Relaxed structures from a DFT study of In on Cd's site at the Cd core of the 30° Shockley partial in CdTe (F-43m)

They can include metastable forms and reference structures, such as a clean host or a free molecule. Learned potentials proposed many of the starting structures, and made any amorphous part.

The defect in the perfect supercell (Cd287InTe288, charge +1), relaxed in r2SCAN:
576
Lattice="24.0947 -22.7167 0 24.0947 22.7167 0 0 0 18.5481" pbc="T T T"
Te 24.094 -19.874 -0.001
Cd 26.773 -18.929 -0.001
Te 18.74 -16.09 -0.001
Te 26.771 -16.09 -0.001
Cd 21.418 -15.141 0
Cd 29.447 -15.147 0
Te 13.387 -12.305 0
Te 21.418 -12.303 -0.001
Te 29.45 -12.304 -0.001
Cd 16.063 -11.356 0
Cd 24.093 -11.356 0
Cd 32.122 -11.365 0.006
Te 16.063 -8.518 0
Te 24.096 -8.517 -0.001
Cd 10.709 -7.574 0
Cd 18.739 -7.571 0
Cd 26.769 -7.57 0
Cd 34.79 -7.548 0.048
Te 10.708 -4.734 0
Te 18.739 -4.731 0
Te 26.768 -4.731 0
Te 42.841 -4.723 0.012
Cd 5.357 -3.787 0
Cd 13.385 -3.788 0
Cd 21.415 -3.784 0.001
Cd 29.439 -3.78 0.004
Cd 37.454 -3.782 0.048
Te 5.353 -0.947 0
Te 13.385 -0.947 0
Te 21.416 -0.944 0.001
Te 29.446 -0.944 0.001
Te 45.512 -0.942 0.001
Cd 0.006 0.005 0
Cd 8.031 -0.003 0
Cd 16.062 -0.003 0
Cd 24.092 0 0.001
Cd 32.118 0.007 0.004
Cd 40.163 0.007 0.007
Te 8.029 2.839 0
Te 16.063 2.84 0
Te 24.095 2.84 0.001
Te 32.126 2.842 0.001
Te 40.159 2.839 -0.001
Cd 10.706 3.779 0
Cd 18.74 3.782 0.001
Cd 26.772 3.786 0.001
Cd 34.803 3.787 0.001
Cd 42.837 3.791 0.001
Te 10.705 6.624 0.001
Te 18.742 6.627 0.003
Te 26.773 6.625 0.002
Te 34.805 6.624 0
Cd 13.383 7.549 0.002
Cd 21.425 7.562 0.001
Cd 29.451 7.572 0.001
Cd 37.481 7.574 0
Te 13.378 10.403 0.011
Te 21.426 10.406 0.004
Te 29.451 10.411 0.001
Cd 24.107 11.355 0.001
Cd 32.129 11.357 0
Te 24.095 14.195 0.003
Te 32.125 14.196 0.001
Cd 26.777 15.144 0.002
Te 26.772 17.983 0
Cd 21.439 18.942 0.002
Cd 22.76 -18.925 2.319
Te 22.756 -16.087 2.318
Te 30.783 -16.095 2.319
Cd 17.403 -15.14 2.318
Cd 25.433 -15.142 2.318
Te 17.403 -12.303 2.318
Te 25.434 -12.303 2.317
Te 33.457 -12.313 2.322
Cd 12.048 -11.358 2.318
Cd 20.079 -11.355 2.318
Cd 28.108 -11.358 2.318
Te 12.047 -8.519 2.319
Te 20.08 -8.516 2.318
Te 28.117 -8.518 2.315
Te 36.137 -8.533 2.329
Cd 14.724 -7.572 2.319
Cd 22.755 -7.569 2.318
Cd 30.79 -7.571 2.317
Te 6.692 -4.735 2.318
Te 14.724 -4.732 2.318
Te 22.754 -4.73 2.319
Te 30.786 -4.734 2.317
Te 38.831 -4.724 2.329
Cd 9.371 -3.789 2.318
Cd 17.4 -3.786 2.318
Cd 25.429 -3.784 2.32
Cd 33.452 -3.777 2.331
Cd 41.511 -3.765 2.337
Te 1.338 -0.947 2.318
Te 9.369 -0.948 2.318
Te 17.401 -0.945 2.319
Te 25.432 -0.945 2.32
Te 33.466 -0.944 2.317
Te 41.501 -0.936 2.323
Cd 4.017 -0.001 2.318
Cd 12.046 -0.004 2.318
Cd 20.077 0 2.32
Cd 28.107 0.002 2.321
Cd 36.143 -0.002 2.318
Cd 44.183 0.011 2.322
Te 4.013 2.838 2.318
Te 12.046 2.838 2.318
Te 20.078 2.842 2.32
Te 28.111 2.84 2.32
Te 36.146 2.834 2.315
Te 44.176 2.846 2.319
Cd 6.69 3.78 2.319
Cd 14.723 3.779 2.319
Cd 22.757 3.783 2.32
Cd 30.787 3.788 2.32
Cd 38.82 3.79 2.319
Te 14.725 6.624 2.321
Te 22.758 6.625 2.322
Te 30.789 6.626 2.32
Te 38.821 6.626 2.318
Cd 9.364 7.559 2.322
Cd 17.399 7.573 2.315
Cd 25.437 7.57 2.321
Cd 33.467 7.571 2.319
Te 17.398 10.425 2.314
Te 25.435 10.41 2.322
Te 33.466 10.41 2.319
Cd 12.033 11.337 2.337
Cd 20.087 11.353 2.316
Cd 28.115 11.357 2.32
Te 20.065 14.197 2.314
Te 28.109 14.196 2.32
Cd 22.755 15.146 2.315
Cd 30.789 15.142 2.32
Te 22.757 17.984 2.321
Cd 25.439 18.932 2.319
Cd 38.784 -7.548 2.356
Te 24.095 -19.874 4.637
Cd 26.773 -18.93 4.637
Te 18.742 -16.086 4.637
Te 26.769 -16.091 4.637
Cd 21.419 -15.139 4.637
Cd 29.445 -15.148 4.638
Te 13.388 -12.304 4.636
Te 21.418 -12.301 4.637
Te 29.445 -12.307 4.637
Cd 16.064 -11.355 4.637
Cd 24.094 -11.355 4.636
Cd 32.116 -11.363 4.641
Te 16.064 -8.517 4.637
Te 24.098 -8.516 4.635
Te 32.125 -8.522 4.637
Cd 10.708 -7.575 4.638
Cd 18.741 -7.57 4.637
Cd 26.774 -7.571 4.634
Te 10.707 -4.735 4.637
Te 18.74 -4.73 4.637
Te 26.772 -4.733 4.636
Te 34.805 -4.733 4.638
Te 42.842 -4.728 4.643
Cd 5.356 -3.789 4.637
Cd 13.385 -3.789 4.637
Cd 21.415 -3.783 4.638
Cd 29.445 -3.785 4.638
Te 5.353 -0.949 4.636
Te 13.384 -0.948 4.637
Te 21.416 -0.943 4.639
Te 29.451 -0.947 4.637
Te 37.484 -0.944 4.637
Te 45.516 -0.941 4.638
Cd 0.007 0.005 4.637
Cd 8.031 -0.005 4.637
Cd 16.061 -0.003 4.637
Cd 24.093 0.001 4.639
Cd 32.125 0.003 4.638
Cd 40.16 0.013 4.642
Te 8.029 2.835 4.637
Te 16.062 2.84 4.637
Te 24.095 2.841 4.639
Te 32.129 2.839 4.636
Te 40.16 2.846 4.638
Cd 10.706 3.776 4.637
Cd 18.738 3.789 4.636
Cd 26.772 3.786 4.639
Cd 34.806 3.785 4.635
Cd 42.838 3.795 4.638
Te 10.705 6.619 4.638
Te 18.737 6.634 4.635
Te 26.773 6.625 4.639
Te 34.807 6.622 4.636
Cd 13.38 7.558 4.64
Cd 21.418 7.571 4.637
Cd 29.451 7.571 4.639
Cd 37.482 7.575 4.636
Te 13.384 10.403 4.643
Te 21.414 10.414 4.637
Te 29.45 10.41 4.639
Cd 16.055 11.352 4.641
Cd 24.096 11.358 4.637
Cd 32.129 11.356 4.638
Te 16.065 14.196 4.631
Te 24.086 14.198 4.635
Te 32.124 14.195 4.638
Cd 26.769 15.143 4.636
Cd 18.744 15.153 4.641
Te 26.771 17.982 4.637
Cd 21.429 18.94 4.64
Cd 34.792 -7.569 4.651
Cd 37.474 -3.776 4.651
Cd 22.759 -18.925 6.955
Te 22.755 -16.087 6.956
Te 30.784 -16.095 6.956
Cd 17.404 -15.138 6.955
Cd 25.432 -15.143 6.956
Te 17.403 -12.3 6.956
Te 25.431 -12.304 6.955
Te 33.46 -12.311 6.955
Cd 12.049 -11.359 6.955
Cd 20.08 -11.353 6.956
Cd 28.105 -11.359 6.955
Te 12.047 -8.52 6.956
Te 20.082 -8.515 6.955
Te 28.11 -8.52 6.955
Te 36.145 -8.525 6.956
Cd 14.724 -7.572 6.956
Cd 22.759 -7.57 6.955
Cd 30.781 -7.572 6.956
Cd 38.817 -7.571 6.957
Te 6.691 -4.736 6.956
Te 14.724 -4.732 6.955
Te 22.756 -4.73 6.956
Te 30.788 -4.734 6.955
Te 38.826 -4.734 6.956
Cd 9.369 -3.791 6.955
Cd 17.4 -3.785 6.955
Cd 25.432 -3.785 6.956
Cd 33.459 -3.782 6.956
Cd 41.5 -3.772 6.956
Te 9.368 -0.95 6.955
Te 1.34 -0.946 6.956
Te 17.401 -0.944 6.956
Te 25.435 -0.946 6.956
Te 33.467 -0.946 6.956
Te 41.501 -0.939 6.956
Cd 4.019 -0.001 6.955
Cd 12.045 -0.007 6.955
Cd 20.076 0.005 6.956
Cd 28.11 0 6.955
Cd 36.141 0.006 6.956
Cd 44.18 0.01 6.956
Te 4.014 2.838 6.956
Te 12.045 2.835 6.956
Te 20.076 2.847 6.956
Te 28.113 2.838 6.956
Te 36.146 2.841 6.956
Te 44.175 2.845 6.956
Cd 6.691 3.781 6.956
Cd 14.721 3.777 6.955
Cd 22.754 3.787 6.955
Cd 30.79 3.786 6.956
Cd 38.821 3.794 6.956
Te 14.723 6.62 6.955
Te 22.754 6.629 6.956
Te 30.791 6.624 6.956
Te 38.821 6.63 6.956
Cd 9.364 7.563 6.955
Cd 17.398 7.568 6.955
Cd 25.433 7.572 6.956
Cd 33.469 7.569 6.956
Te 17.399 10.414 6.956
Te 25.43 10.413 6.956
Te 33.467 10.408 6.956
Cd 12.036 11.35 6.955
Cd 20.079 11.358 6.956
Cd 28.111 11.358 6.955
Te 20.075 14.199 6.956
Te 28.103 14.197 6.956
Cd 22.758 15.147 6.956
Cd 30.784 15.141 6.956
Te 22.76 17.985 6.956
Cd 25.44 18.933 6.956
Te 24.095 -19.874 9.274
Cd 26.773 -18.93 9.274
Te 18.742 -16.086 9.274
Te 26.769 -16.091 9.274
Cd 21.419 -15.139 9.274
Cd 29.445 -15.148 9.273
Te 13.388 -12.305 9.274
Te 21.418 -12.301 9.275
Te 29.445 -12.307 9.273
Cd 16.064 -11.356 9.275
Cd 24.094 -11.355 9.275
Cd 32.116 -11.363 9.269
Te 16.064 -8.517 9.274
Te 24.098 -8.516 9.275
Te 32.125 -8.522 9.274
Cd 10.708 -7.574 9.274
Cd 18.741 -7.57 9.274
Cd 26.774 -7.571 9.276
Cd 34.792 -7.569 9.261
Te 10.707 -4.735 9.274
Te 18.74 -4.731 9.274
Te 26.772 -4.732 9.275
Te 34.805 -4.733 9.273
Te 42.842 -4.728 9.268
Cd 5.356 -3.789 9.275
Cd 13.384 -3.788 9.274
Cd 21.415 -3.783 9.273
Cd 29.445 -3.785 9.273
Cd 37.475 -3.776 9.261
Te 5.353 -0.949 9.274
Te 13.384 -0.948 9.274
Te 21.416 -0.943 9.273
Te 29.451 -0.947 9.274
Te 37.485 -0.944 9.274
Te 45.516 -0.942 9.273
Cd 0.007 0.005 9.274
Cd 8.031 -0.005 9.274
Cd 16.061 -0.003 9.274
Cd 24.093 0.001 9.273
Cd 32.125 0.003 9.273
Cd 40.16 0.012 9.27
Te 8.029 2.835 9.274
Te 16.062 2.839 9.274
Te 24.095 2.841 9.272
Te 32.129 2.839 9.275
Te 40.16 2.846 9.274
Cd 10.706 3.776 9.274
Cd 18.737 3.789 9.275
Cd 26.772 3.786 9.272
Cd 34.806 3.784 9.277
Cd 42.838 3.795 9.274
Te 10.705 6.619 9.273
Te 18.737 6.634 9.276
Te 26.773 6.625 9.272
Te 34.807 6.622 9.275
Cd 13.38 7.557 9.271
Cd 21.418 7.571 9.275
Cd 29.451 7.572 9.273
Cd 37.482 7.574 9.275
Te 13.384 10.403 9.268
Te 21.414 10.414 9.275
Te 29.45 10.411 9.272
Cd 16.055 11.351 9.271
Cd 24.096 11.358 9.275
Cd 32.129 11.356 9.273
Te 16.065 14.196 9.282
Te 24.086 14.198 9.277
Te 32.124 14.195 9.273
Cd 26.769 15.143 9.276
Cd 18.743 15.153 9.271
Te 26.771 17.982 9.275
Cd 21.429 18.94 9.272
Cd 22.76 -18.925 11.592
Te 22.756 -16.087 11.593
Te 30.783 -16.095 11.592
Cd 17.403 -15.141 11.593
Cd 25.433 -15.142 11.593
Te 17.402 -12.303 11.593
Te 25.433 -12.302 11.594
Te 33.456 -12.313 11.588
Cd 12.049 -11.358 11.592
Cd 20.079 -11.355 11.593
Cd 28.108 -11.358 11.592
Te 12.047 -8.519 11.592
Te 20.08 -8.516 11.593
Te 28.117 -8.518 11.596
Te 36.137 -8.534 11.583
Cd 14.724 -7.572 11.592
Cd 22.755 -7.569 11.592
Cd 30.79 -7.572 11.594
Cd 38.784 -7.549 11.558
Te 6.692 -4.735 11.593
Te 14.724 -4.733 11.592
Te 22.754 -4.73 11.592
Te 30.786 -4.734 11.594
Te 38.831 -4.725 11.583
Cd 9.37 -3.789 11.593
Cd 17.4 -3.786 11.592
Cd 25.429 -3.784 11.591
Cd 33.452 -3.778 11.58
Cd 41.511 -3.766 11.574
Te 1.338 -0.947 11.593
Te 9.369 -0.948 11.593
Te 17.401 -0.946 11.593
Te 25.432 -0.945 11.591
Te 33.466 -0.945 11.594
Te 41.501 -0.937 11.589
Cd 4.017 -0.001 11.592
Cd 12.046 -0.004 11.593
Cd 20.077 0 11.592
Cd 28.107 0.002 11.59
Cd 36.143 -0.002 11.594
Cd 44.183 0.011 11.589
Te 4.013 2.838 11.593
Te 12.046 2.838 11.594
Te 20.078 2.842 11.591
Te 28.111 2.84 11.591
Te 36.146 2.833 11.597
Te 44.175 2.845 11.592
Cd 6.69 3.78 11.592
Cd 14.723 3.779 11.592
Cd 22.757 3.783 11.591
Cd 30.786 3.788 11.591
Cd 38.82 3.79 11.593
Te 14.725 6.624 11.59
Te 22.758 6.625 11.59
Te 30.789 6.626 11.592
Te 38.821 6.626 11.594
Cd 9.363 7.559 11.589
Cd 17.399 7.573 11.596
Cd 25.437 7.57 11.591
Cd 33.467 7.571 11.592
Te 17.397 10.425 11.598
Te 25.435 10.41 11.59
Te 33.466 10.41 11.592
Cd 12.032 11.337 11.574
Cd 20.086 11.353 11.596
Cd 28.115 11.357 11.591
Te 20.064 14.197 11.598
Te 28.109 14.196 11.591
Cd 22.753 15.145 11.596
Cd 30.789 15.142 11.592
Te 22.757 17.983 11.591
Cd 25.439 18.932 11.593
Te 24.094 -19.875 13.911
Cd 26.773 -18.929 13.911
Te 18.74 -16.09 13.912
Te 26.771 -16.089 13.912
Cd 21.417 -15.142 13.912
Cd 29.447 -15.147 13.911
Te 13.387 -12.305 13.911
Te 21.418 -12.303 13.912
Te 29.45 -12.304 13.911
Cd 16.063 -11.357 13.911
Cd 24.093 -11.356 13.911
Cd 32.122 -11.365 13.905
Te 16.063 -8.518 13.911
Te 24.096 -8.517 13.911
Te 32.138 -8.521 13.919
Cd 10.709 -7.574 13.911
Cd 18.739 -7.571 13.911
Cd 26.769 -7.57 13.911
Cd 34.791 -7.549 13.866
Te 10.708 -4.734 13.911
Te 18.739 -4.731 13.911
Te 26.768 -4.731 13.911
Te 34.792 -4.725 13.913
Te 42.841 -4.723 13.9
Cd 5.357 -3.787 13.911
Cd 13.385 -3.788 13.911
Cd 21.415 -3.784 13.911
Cd 29.439 -3.78 13.908
Cd 37.455 -3.784 13.865
Te 37.487 -0.957 13.919
Te 5.353 -0.947 13.911
Te 13.385 -0.947 13.911
Te 21.416 -0.944 13.911
Te 29.446 -0.944 13.91
Te 45.512 -0.942 13.911
Cd 0.005 0.005 13.911
Cd 8.031 -0.003 13.911
Cd 16.062 -0.003 13.911
Cd 24.092 0 13.91
Cd 32.118 0.007 13.908
Cd 40.163 0.007 13.905
Te 8.029 2.839 13.911
Te 16.063 2.84 13.911
Te 24.095 2.84 13.91
Te 32.126 2.842 13.911
Te 40.159 2.839 13.912
Cd 10.706 3.779 13.911
Cd 18.74 3.782 13.91
Cd 26.772 3.786 13.91
Cd 34.803 3.787 13.911
Cd 42.837 3.79 13.911
Te 10.704 6.624 13.91
Te 18.743 6.627 13.908
Te 26.774 6.625 13.91
Te 34.805 6.624 13.911
Cd 13.383 7.548 13.909
Cd 21.425 7.562 13.911
Cd 29.451 7.572 13.911
Cd 37.481 7.574 13.911
Te 13.379 10.402 13.899
Te 21.425 10.406 13.908
Te 29.451 10.411 13.91
Cd 16.054 11.307 13.926
Cd 24.107 11.355 13.91
Cd 32.129 11.357 13.911
Te 16.056 14.202 13.921
Te 24.095 14.195 13.908
Te 32.125 14.196 13.911
Cd 26.777 15.144 13.91
Cd 18.786 15.169 13.927
Te 26.772 17.983 13.911
Cd 21.438 18.941 13.909
Cd 22.755 -18.93 16.229
Te 22.754 -16.092 16.23
Te 30.79 -16.086 16.23
Cd 17.402 -15.141 16.23
Cd 25.431 -15.144 16.23
Te 17.402 -12.304 16.23
Te 25.433 -12.304 16.23
Te 33.471 -12.294 16.229
Cd 12.048 -11.358 16.229
Cd 20.078 -11.356 16.23
Cd 28.107 -11.359 16.229
Te 12.047 -8.519 16.23
Te 20.079 -8.517 16.23
Te 28.112 -8.518 16.23
Te 36.154 -8.515 16.231
Cd 14.724 -7.572 16.23
Cd 22.755 -7.57 16.229
Cd 30.78 -7.566 16.229
In 38.819 -7.571 16.231
Te 6.692 -4.734 16.23
Te 14.724 -4.732 16.23
Te 22.753 -4.73 16.23
Te 30.778 -4.73 16.23
Te 38.82 -4.743 16.231
Cd 9.371 -3.788 16.23
Cd 17.4 -3.786 16.229
Cd 25.428 -3.784 16.23
Cd 33.439 -3.769 16.229
Cd 41.551 -3.78 16.23
Te 41.489 -0.954 16.23
Te 1.339 -0.944 16.23
Te 9.369 -0.948 16.229
Te 17.401 -0.945 16.23
Te 25.431 -0.945 16.23
Te 33.46 -0.939 16.23
Cd 4.019 0.002 16.229
Cd 12.046 -0.004 16.23
Cd 20.077 0 16.23
Cd 28.105 0.003 16.23
Cd 36.134 0.004 16.229
Cd 44.175 0 16.23
Te 4.017 2.842 16.23
Te 12.046 2.839 16.23
Te 20.078 2.842 16.23
Te 28.11 2.841 16.23
Te 36.144 2.837 16.23
Te 44.17 2.836 16.23
Cd 6.694 3.788 16.23
Cd 14.723 3.777 16.23
Cd 22.757 3.781 16.23
Cd 30.786 3.789 16.23
Cd 38.82 3.789 16.23
Te 14.724 6.623 16.23
Te 22.76 6.623 16.23
Te 30.789 6.626 16.23
Te 38.82 6.625 16.23
Cd 9.371 7.571 16.23
Cd 17.405 7.55 16.229
Cd 25.439 7.569 16.23
Cd 33.466 7.572 16.23
Te 17.417 10.405 16.23
Te 25.438 10.41 16.23
Te 33.466 10.41 16.23
Cd 12.061 11.307 16.229
Cd 20.105 11.34 16.23
Cd 28.117 11.358 16.229
Te 20.091 14.186 16.231
Te 28.109 14.197 16.23
Cd 22.779 15.148 16.229
Cd 30.789 15.143 16.23
Te 22.759 17.985 16.23
Cd 25.442 18.935 16.23
Te 32.137 -8.521 18.539
Te 34.792 -4.724 18.545
Te 37.487 -0.956 18.54
Cd 16.055 11.305 18.534
Te 16.056 14.202 18.541
Cd 18.785 15.17 18.534
